Within PET-OMAD-S (machine-learned potential), W on the Ta site in alpha-Ta2C [P-3m1] (site fraction 1/18) is found to have a substitution energy of 0.79 eV.
Mg on the Sb site in AsSbSe3 [Pnma] (site fraction 1/8) was studied in DFT-LDA (remark: doubtful: it includes the strain energy of another functional's geometry), where its substitution energy equals -1.38 eV.
Within SevenNet-l3i5 (machine-learned potential), Cs substituting for Ba in Ba2NbTiO6 [P4/mmm] (1 in 6) is found to have a substitution energy of 2.56 eV.
Within r²SCAN, Ge on the B site in cristobalite-like BPO4 (site fraction 1/5) is found to have a substitution energy of 5.02 eV.
Within GGA-PBE, O substituting for N (site 4 of 4) in GeSi2N4 [R3m] (1 in 16) is found to have a substitution energy of -0.72 eV.
Within PET-MAD-S 1.6 (machine-learned potential), Bi on the Te site in alpha-GeTe (+1% biaxial strain in the (0001) plane, 1/16 doping) is found to have a substitution energy of 0.89 eV.
Al on the Hg site in HgCs2S2 [P21/c] (site fraction 1/6) was studied in PET-OMat-S (machine-learned potential), where its substitution energy equals 0.06 eV.
Ge on the Sn site in kesterite SnZnCu2S4 (site fraction 1/4) was studied in GGA-PBE, where its substitution energy equals 0.10 eV.
Zn on the Sb site in BiSbTe3 [R3m] (site fraction 1/7) was studied in PBE+D3(BJ), where its substitution energy equals 0.30 eV.
Within MACE-MPA-0 (machine-learned potential), Bi on the Si site (site 1 of 4) in ordered Hf0.5Zr0.25Ti0.25Si [Pm] (site fraction 1/16) is found to have a substitution energy of 3.10 eV.
As on the Se site (site 1 of 2) in NbSeTe [P-6m2] (site fraction 1/12) was studied in MACE-MPA-0 (machine-learned potential) (remark: doubtful: it includes the strain energy of another functional's geometry), where its substitution energy equals 1.25 eV.
Sn substituting for Al in MgAl [R-3m] (1 in 16) was studied in GGA-PBE, where its substitution energy equals -0.21 eV.